As₂SSe₂ (space group No. 12) by LDA -> spectral reflectance at 589 nm 47.76 %, 589 nm refractive index 4.505, Im(ñ) at 589 nm 2.047, 193 nm refractive index 1.097, Im(ñ) at 193 nm 1.919 [measured: As2SSe2 (amorphous): refractive index 2.7 (at 1550 nm)]
Ni₅Co₇ (space group No. 25), +1% strain applied along the [001] axis by r²SCAN -> magnetization M 1.34 μB per atom
V4CrFe3 (space group P4/mmm) by PET-OMat-S (machine-learned potential) -> arithmetic mean of the Voigt and Reuss shear moduli 73.82 GPa, VRH-averaged elastic modulus E 197.6 GPa, elastic stiffness c11 300.2 GPa, elastic stiffness c12 163.2 GPa, elastic stiffness c13 146.5 GPa, elastic stiffness c33 316.8 GPa
InAu (space group No. 11) by r²SCAN -> compression modulus 85 GPa